Simulation summary

1. intermediate in the aqueous cleavage of the Si-Cl bond of Si(SiH3)3-Cl (a cluster model of silicon after a halogen's etch) by water (helped by NH3), 3 further explicit waters, etchant at 1 mol/L, associative path; at this point: adduct: B3LYP-D4/C-PCM interatomic distance r(Si-Cl) for the bond to the departing group 2.611 Å, length of the new Si-O bond 1.875 Å, ∠(new ligand–central atom–leaving group) 178 deg
2. oxygen vacancy near the a-Al₂O₃/a-InGa₃Zn₂O₈ interface, site with 2 Al, 1 Ga and 1 In neighbors in amorphous Al₂O₃, 0.4 Å away from interface 2: HSE06 (remark: one site in one model; a metastable level; a nearby site is lower; a lower state of another sort isn't counted; this method missed its lab check; includes rebonding) vertical transition level relative to the a-InGa₃Zn₂O₈ valence band maximum, q = 0 → +1 1.00 eV, E_rel (q: 0 → +1, after the vertical transition) 1.74 eV, ΔQ (+1/0) 7.8 amu^½ Å
3. w-AlN(0001) capacitor (Pt(111) electrodes, shorted, V = 0), 16 cation planes in the film, lattice mismatch taken up by straining the fcc platinum, sharp-interface monodomain model: r²SCAN+rVV10 (remark: the same calculation in HSE06 missed its lab check; an electrode reconstructed) electron Schottky barrier height with polarization pointing away from the interface 3.49 eV, n-type Schottky barrier with polarisation pointing towards the interface 3.48 eV, hole barrier height for polarization directed away from the interface 1.44 eV, depth of the valence-band maximum below the electrode Fermi level (P toward the interface) 1.45 eV
4. hexagonal Si1 Ta2 V3 (space group P6₃/mmc, #194), structure optimized with r2SCAN: PBEsol + Boltzmann transport with a constant relaxation time (remark: the same calculation in r2SCAN missed its lab check on Hall coefficients for a constant mean free path) ordinary Hall coefficient for B ∥ a and ωcτ ≪ 1 at 295 K (RH < 0 for electrons) 3.14 ×10⁻¹⁰ m³/C, weak-field ordinary Hall constant at 295 K for a c-axis field (positive if hole-like) -0.031 ×10⁻¹⁰ m³/C, low-field ordinary Hall constant at 295 K, averaged over field directions (positive if hole-like) 2.08 ×10⁻¹⁰ m³/C
5. amorphous InGaZnO₄ (a-InGaZnO₄), Zn atom (bonded to 6 O; 2.59 Å from the defect) at interstitial H (charge +1; as a hydroxyl; nearest metals Ga at 2.6 Å, In at 2.6 Å, Zn at 2.6 Å, Zn at 2.9 Å and Ga at 3.2 Å): HSE06 on r²SCAN geometries (remark: such values missed their lab check; a learned potential made the glass; includes a lasting rearrangement of the glass) nuclear quadrupole coupling constant C_Q of ⁶⁷Zn -14.5 MHz
6. amorphous 4:2:3 indium-gallium-zinc oxide, In atom (with a share of the trapped electrons; neighbours O at 2.05, 2.16, 2.20, 2.31 and 2.42 Å; nearest metal Zn at 2.98 Å; 2.14 Å from the defect) at an O vacancy holding one H (charge -1; as H on metal; the missing O was bonded to 1 In, 1 Ga and 2 Zn; nearest metals In at 1.4 Å, In at 2.1 Å, In at 2.1 Å, Zn at 3.0 Å and Ga at 3.4 Å): r2SCAN (remark: a learned potential made the glass; metals trap two of the electrons, and in HSE06 such forms are almost never as stable as charge +1) change in s-orbital occupation in the atomic sphere relative to the same atom in the defect-free structure 0.06
7. orthorhombic Ca1 Si1 (space group Cmcm, #63), C atom occupying a Si lattice site: RPBE (remark: not checked against measurements) E_f − E_f,min for C sites, Ca-rich limit bounded by zero native defect formation energy 0.00 eV, E_f − E_f,min for C sites, Si-rich limit bounded by zero native defect formation energy 1.50 eV, defect formation energy relative to the lowest-energy C site, with chemical potentials halfway between their extremes 0.39 eV
8. thermal atomic layer deposition of Ru on Ru(0001) from Ru(CO)₅ and N₂H₄, with Ru(CO)₅ dosed first, doses: 10 Pa for 2 s then 100 Pa for 10 s, with 5 s purges: a mean-field microkinetic model on r²SCAN+rVV10//rev-vdW-DF2 (worse than guessing on published processes) (remark: this model missed its lab check; the model has no sink for the precursor's carbon, so any that stays limits growth; unlimited, CVD-like growth from an endless supply of gas, with solid C favoured) net Ru loading per cycle at T = 300 °C 31000 atoms/nm², net Ru loading per cycle at T = 400 °C 130000 atoms/nm²
9. diamond-cubic Ge (space group Fd3̄m, #227), substitutional Pb dopant, at the chemical-potential limit giving the lowest formation energy, Δμ(Pb) = 0 eV, Δμ(Ge) = 0 eV (elemental references): r²SCAN with HSE06 band edges (remark: an unsure finite-size correction; not checked against measurements) defect formation energy at the valence band maximum (q = 0) 0.93 eV, formation energy (EF = Eg/2) 0.93 eV
10. Ge segregated at the Σ5 (210)[001] symmetric tilt grain boundary in fcc Cu, A = 0.86 nm² per solute: RPBE (remark: only its sign in r2SCAN was checked against measurements) ΔW_sep per solute atom (Rice-Wang), solute at the most stable site of either fracture surface, negative for embrittlement -0.41 eV
11. oxygen vacancy in TiN(111)/a-HfO₂/TiN(111) stack with 5.2 extra O atoms per nm², amorphous HfO₂ region, 3.6 Å away from the last atomic plane of the electrode at interface 1, bonded to 4×Hf, 8.6×10¹³ cm⁻²: r2SCAN (remark: one site in one model; includes a wider rearrangement of the stack; only its sign was checked against measurements) electron Schottky barrier shift (positive if the effective work function rises) -0.05 eV
12. cubic Y₂O₃ (space group Ia3̄, #206), Zn atom occupying an Y lattice site, substitutional on Wyckoff letter d (multiplicity 24), surrounded by 6 oxygen atoms averaging 2.28 Å away: HSE06 (remark: the host's gap may be too narrow; not checked against measurements) (+2/+1) defect level above the top of the valence band 0.90 eV, (+2/+1) defect level below the bottom of the conduction band 4.75 eV, (+1/-1) defect level above the top of the valence band 1.18 eV, (+1/-1) defect level below the bottom of the conduction band 4.47 eV